DFT results

Compound & Symmetry & Case & Functional & Remark & ΔE$_{ads}$(NH$_{3}$) at the RPBE level [eV] \\
\hline
bismuth sulfide (Bi$_{5}$S$_{8}$) & #216 & (100) facet & RPBE & relaxed again to a volume 9% larger than its try's & -0.28 \\
ZrIn3 & I4/mmm & (112) surface, slab: large & RPBE & - & -0.78 \\